dried amorphous SiO2, with strained, exposed Si and 1.4 free OH per nm², C atom (in C2H5; bonded to 2 H and C, and to Si of the surface) of reacted GaEt3 (split into C4H10Ga (on O) and C2H5 (on Si)), coverage 0.69 per nm² by r²SCAN on r²SCAN+rVV10 geometries (remark: one small patch, and a learned potential made the glass; the surface is metastable, as it has a lower form; other products may be lower) => net Bader charge of the carbon atom in the ground state -0.77 e, Bader charge of C with the core hole (hole charge included) -1.39 e, increase in the adsorbate's Bader electron population with the core hole (an overestimate of the charge transfer) 0.19
perovskite SrTiO₃/BaTiO₃ (111) superlattice, 2 and 2 cation planes in turn, stress-free, space group Cm, pseudocubic axes a ≤ b ≤ c by DFT (PBEsol) (remark: not checked against measurements; omits the quantum motion that keeps real SrTiO3 non-polar) => average polar displacement of Ti along a 0.073 Å, avg. Ti polar shift ∥ b 0.075 Å, mean polar off-centring of titanium along the c axis 0.085 Å
gaseous BH2(NEt2), name: (diethylamino)borane by ωB97X-D3(BJ) => Hirshfeld charge of the boron atom 0.10 e, Hirshfeld charge q per single-atom H ligand on the central B -0.07 e, net Hirshfeld charge on the diethylamide ligand 0.05 e
CH₃CH(CH₃)CH₃ on N-terminated ε-TaN(101̄1) by detailed balance with unit sticking on rev-vdW-DF2 (remark: this method missed its lab check on binding energies) => log₁₀ of the desorption rate coefficient in s⁻¹ at 200 °C 9.2, log₁₀ of the desorption rate coefficient in s⁻¹ at 300 °C 10.3, log₁₀ of the desorption rate coefficient in s⁻¹ at 400 °C 11.1
the gas-phase reaction Hf(CH3O)(MeCp)2(CH3) + SiH(NH2)3 → HfH(CH3O)(MeCp)2 + Si(CH3)(NH2)3, second reactant: a molecular model of a hydride on nitride; surface modeled: silicon nitride by transition-state theory with Eckart tunneling on r²SCAN-D4//ωB97X-D3(BJ) (remark: not checked against measurements) => log10 k_HPL at 100 °C (k in cm³/molecule/s) -29.2, log10 k_HPL at 200 °C (k in cm³/molecule/s) -26.7, log10 k_HPL at 300 °C (k in cm³/molecule/s) -25.0, log10 k_HPL at 400 °C (k in cm³/molecule/s) -23.8
gaseous NiO2, name: nickel dioxide by ωB97M-V//ωB97X-D3(BJ) (remark: not checked against measurements; the double hybrid and the other functionals disagree; a ground state's spin is unsure; spin-contaminated) => vertical detachment energy of the anion 3.24 eV
interstitial N₂ molecule in amorphous In-Ga-Zn oxide (In:Ga:Zn = 1:2:1), void-adjacent site where it sits as molecular N₂ in charge state 0, one N bonded to Zn at 2.36 Å and the other to no metal, E_F at the CBM, relative to N₂ gas by hybrid DFT (HSE06) (remark: a learned potential made the glass; not checked against measurements; without dispersion; one site in one model; includes a lasting rearrangement of the glass) => formation energy in charge state 0 1.39 eV
SiO₂ on Si₀.₅Ge₀.₅(001) biaxially strained to the Si lattice constant, mean line of the regular Ge atoms inside the Si0.5Ge0.5 in a stack by PBEsol on HSE06 geometries (remark: one small model of the interface; the alloy is an ordered stand-in) => standard deviation of the initial-state Ge 2p core-level shift across atoms 0.05 eV
the reaction Al(CH3)2F* → Al(CH3)2* + F* on Rh(211) by harmonic transition-state theory on RPBE//rev-vdW-DF2 (remark: the barrier may be far too high, as the path may not begin at the reactant's lowest pose) => lg(k_fwd/s⁻¹) at 200 °C 0.7, lg(k_fwd/s⁻¹) at 300 °C 2.9, lg(k_fwd/s⁻¹) at 400 °C 4.5, lg(k_rev/s⁻¹) at 300 °C, site-normalised, unit coverages 11.7, log10 of the probability of reaction per surface impingement from the gas at 300 °C -3.5
bare Ru(0001), reaction Ru(cymene)(chd) → C16H21Ru* + H* (by C-H scission; Ru(cymene)(chd) = (1,3-cyclohexadiene)(p-cymene)ruthenium), 1.01 nm² cell by RPBE//r²SCAN+rVV10 (remark: not checked against measurements) => ΔE, separated reactants → adsorbed products 0.65 eV
amorphous Si₃N₄ surface with 4.3 NH₂ nm⁻² and 4.3 NH nm⁻², reaction N-H* + Ta(NtBu)(NMe2)3 → N-Ta(NHtBu)(NMe2)3* (Ta(NtBu)(NMe2)3 = (tert-butylimido)tris(dimethylamido)tantalum), slab cell with a surface area of 1.16 nm² by rev-vdW-DF2//r²SCAN+rVV10 (remark: r2SCAN+rVV10 missed its lab check on barriers; crowded by its periodic images; its edge-sharing tetrahedra may be unusually reactive; one patch of a glass that a learned potential made; the slab has a lower form) => surface reaction barrier starting from the adsorbed state 0.69 eV
I-covered Ir(111) at a coverage of 1.3 I atoms/nm², starting from the clean surface, reaction I(g) → I(surface), A = 0.76 nm² per surface cell by RPBE//r²SCAN+rVV10 (remark: r2SCAN+rVV10 missed its lab check) => mean reaction energy between zero coverage and this coverage -2.33 eV
amorphous InZnO_x (In/Zn = 1/2), O atom (bonded to 1 In and 3 Zn; 3.02 Å from the defect) at interstitial H (charge -1; as H on metal; nearest metals Zn at 1.6 Å, Zn at 1.8 Å, Zn at 2.3 Å, Zn at 3.1 Å and In at 3.3 Å) by LAK on r²SCAN geometries (remark: such values missed their lab check; a learned potential made the glass; usually not the lowest form at this charge; includes a lasting rearrangement of the glass) => ¹⁷O quadrupolar coupling constant C_Q -1.45 MHz
SiO₂ glass with six Si atoms per OH group (represented by Si₃₆O₇₅H₆), reaction Si-OH + H2 → Si-H + H2O of one molecule with one Si-OH bond, at a 1.61 Å scissile bond chosen as representative, where the attacked silicon has 4 O ligands and the leaving oxygen binds 1 H and 1 Si at 127° to the bond by rev-vdW-DF2 on r²SCAN+rVV10 geometries (remark: the same calculation in r2SCAN+rVV10 missed its lab check on reaction energies; the glass is a bond-switching model) => ΔE_rxn (vs. free molecule + empty glass, by-product removed to the gas phase, negative = favourable) 1.10 eV
gas-phase dissociative electron attachment e⁻ + FeCpCl → FeCl + Cp⁻ by r²SCAN-D4//ωB97X-D3(BJ) (remark: not checked against measurements; a ground state's spin is unsure) => thermodynamic energy threshold E_thr at 0 K 2.11 eV
Si* + MoO₂Cl₂* → SiCl* + MoO₂Cl* on Si-terminated Mo₅Si₃(110) by r²SCAN+rVV10//rev-vdW-DF2 (remark: this method puts whole depositions too far uphill) => reaction energy with each species adsorbed separately -0.62 eV
hydroxylated m-ZrO₂(001) with 7.5 bridging OH groups per nm², reaction O-H* + AlMe2(OiPr) → O-AlMe(OiPr)* + CH4 (first ligand exchange), lateral cell area of 1.07 nm² by r²SCAN+rVV10 => Al-O bond length of the newly formed bond in the product 1.78 Å
GaMe3 adsorbed on hydroxylated α-Al2O3(0001), with 15.3 bridging OH per nm², molecular adsorbate, areal density 0.73 nm⁻² by HSE06-D3//r²SCAN+rVV10 (remark: not checked against measurements) => adsorption energy, negative when adsorption is favourable -1.24 eV
Cu (space group Fm3̄m), interstitial C paired with Rh substituting for Cu, cell with 108 lattice sites, defect–defect distance 3.09 Å, 3 bridging host atoms, C 6-fold coordinated to Cu by DFT (r2SCAN) => relaxation volume difference ΔΩ_rel (pair minus sum of isolated defects) -0.4 Å^3, maximum host-atom displacement 0.14 Å, Rh Bader charge -0.40 e, nearest Rh–Cu separation 2.54 Å, off-centre shift of rhodium relative to its lattice site 0.03 Å, C Bader charge -0.92 e
gaseous RuF(CO)3⁻, singlet, anion of: tricarbonylfluororuthenium by ωB97X-D3(BJ) => ZPE 0.722 eV, lowest harmonic frequency 57 cm⁻¹, highest harmonic frequency ω_max 2086 cm⁻¹
self-trapped holes (a peroxide at charge +2) in amorphous In2O3, on atoms within a few Å of an O site at the top of the valence band, originally bonded to In at 2.05 Å, In at 2.07 Å, In at 2.08 Å by DFT (r2SCAN) (remark: a learned potential made the glass; not checked against measurements, and a related check on crystals missed; one site in one model; includes a lasting rearrangement of the glass) => (2+/0) charge transition level below the CBM 0.88 eV, (2+/0) charge transition level above the VBM 0.18 eV
amorphous TiO₂ with 4.1×10¹⁴ OH/cm², reaction O-H* + SiMe2(NMe2)2 → O-SiMe2(NMe2)* + HNMe2 (SiMe2(NMe2)2 = bis(dimethylamino)dimethylsilane), lateral cell area 1.46 nm², under 10 Pa of gas by transition-state theory on rev-vdW-DF2//r²SCAN+rVV10 (remark: this method missed its lab check on sticking probabilities; one patch of a glass that a learned potential made; the saddle may be that of another motion) => log10 of the net rate per site in s⁻¹ at 150 °C, for this reaction in the absence of competing ones 2.1, log10 of the net rate per site in s⁻¹ at 250 °C, for this reaction in the absence of competing ones 0.7, log10 of the net rate per site in s⁻¹ at 350 °C, for this reaction in the absence of competing ones -0.2, log10 of the net rate per site in s⁻¹ at 450 °C, for this reaction in the absence of competing ones -0.9
amorphous HfO₂ with 6.7×10¹⁴ OH/cm², reaction O-H* + Hf(NMe2)4 → O-Hf(NMe2)3* + HNMe2 (Hf(NMe2)4 = tetrakis(dimethylamido)hafnium) at a full inhibitor layer of (diethylamino)trimethylsilane (bound by SiMe3(NEt2) + H* → SiC3H9* + C4H11N; 2.5 per nm²), lateral cell area 1.19 nm², under 10 Pa of gas by transition-state theory on HSE06-D3(BJ)//r²SCAN+rVV10 (remark: not checked against measurements; a surface atom is drawn up, over an unknown barrier; one patch of a glass that a learned potential made; the top may be a constrained point on the way into the layer; with estimated vibrations) => log10 of the net rate per site in s⁻¹ at 150 °C, for this reaction in the absence of competing ones -13.6, log10 of the net rate per site in s⁻¹ at 250 °C, for this reaction in the absence of competing ones -12.0, log10 of the net rate per site in s⁻¹ at 350 °C, for this reaction in the absence of competing ones -10.9
bcc Mo(110) / 9 atomic planes of O-terminated monoclinic MoO2(010) / hcp Ru(0001) junction, bottom-to-top order, 23:6:27 commensurate interface supercell (surface cells per layer), max. strain 4%, layer-to-layer twist of close-packed rows 5°, then 24° by PBEsol + Landauer transport (remark: the same calculation in r2SCAN missed its lab check on sharp joins of pure metals; an idealized interface; a layer is distorted or partly rebuilt; its magnetic state is unsure; a lower structure may exist) => resistance-area product 3.37 fΩ m², mean probability of electron backscattering into the lower Mo for incidence from that side 79.1 %, electron reflection coefficient R (mean), top Ru side incidence 85.6 %, area-normalized Landauer conductance 0.2445 ×10¹⁵ S/m²
adsorbed HCOOH on clean Cu₂O(111), molecular adsorbate, areal density 0.81 nm⁻² by HSE06-D3//r²SCAN+rVV10 (remark: partly dissociated, with a bond stretched by over 18%) => adsorption energy, negative when adsorption is favourable -1.65 eV
non-crystalline InGaZnO₄, O atom (bonded to 2 In, 1 Ga and 1 Zn; 2.50 Å from the defect) at an O vacancy holding one H (charge -1; as H on metal; the missing O was bonded to 2 In, 1 Ga and 1 Zn; nearest metals In at 2.1 Å, Ga at 2.1 Å, Zn at 2.2 Å, In at 2.3 Å and Zn at 3.3 Å) by LAK on r²SCAN geometries (remark: such values missed their lab check; a learned potential made the glass; it may ionize in a larger cell; metals trap two of the electrons, and in HSE06 such forms are almost never as stable as charge +1; the sign means little, as η is near 1) => ¹⁷O quadrupolar coupling constant C_Q 1.42 MHz
free-standing Hf₀.₅Zr₀.₅O₂ slab (parent phase: polar orthorhombic Pca21, orientation: (011), cation layers: 8), c-axis polarization, alternating hafnium and zirconium planes, uptake of 1 H₂O per face, negative face gaining 1 H⁺ from the positive face, both per 37 Å² cell by r²SCAN on r²SCAN+rVV10 geometries (remark: not checked against measurements; rough, as the bare film leaves this phase) => H₂O uptake energy per cell with respect to the clean slab (negative values favor uptake) -2.652 eV
gaseous HfH(NMe2)⁻, doublet, anion of: (dimethylamido)hydridohafnium by ωB97X-D3(BJ) => ZPE 2.300 eV
Ce-alloyed polar Pca2₁ Hf₀.₅Zr₀.₅O₂ with Ce on 6.25% of cation sites, (111) film, +3% biaxial strain, one Hf₁₅Zr₁₅Ce₂O₆₄ SQS by DFT (PBEsol) (remark: not checked against measurements) => lattice parameter a 5.328 Å, unit-cell edge b 5.131 Å, c-axis lattice parameter 5.132 Å
the gas-phase ion-pair formation e⁻ + CoCl2(NH3) → CoCl(NH3)⁺ + Cl⁻ + e⁻ by ωB97M-V//ωB97X-D3(BJ) (remark: not checked against measurements) => thermodynamic energy threshold E_thr at 0 K 7.47 eV
the gas-phase dissociative electron attachment e⁻ + InH2(NMe3) → InH2⁻ + NMe3 by r²SCAN-D4//ωB97X-D3(BJ) (remark: not checked against measurements) => thermodynamic energy threshold E_thr at 0 K -0.51 eV
CHOH adsorbate on the Ni/Si-terminated NiSi(111) facet by rev-vdW-DF2 => shortest C-Si distance (adsorbate C, surface Si) 1.92 Å, shortest O-Si distance (adsorbate O, surface Si) 1.98 Å, C-H bond length of the adsorbed species 1.10 Å, C-O bond length of the adsorbed species 1.54 Å, O-H bond length of the adsorbed species 0.98 Å